DFT (LDA) run on A7 P (R-3m), -1% biaxial strain in the (0001) plane finished: calculated band gap = 0.00 eV; vs observed: unstrained P (black phosphorus): band gap = 0.3 eV (layered)
DFT-HSE06 run on CaCu2SiSe3Te (Amm2), Cm order with 41% unlike pairs finished: calculated band gap = 1.94 eV
PBEsol+DMFT run on intermetallic Pd3In (Pm-3m), +1.6% axial strain in the [111] direction finished: calculated band gap = 0.00 eV
HSE12s run on zirconium vanadium nitride (ZrV2N) (P4/nmm) finished: calculated band gap = 0.00 eV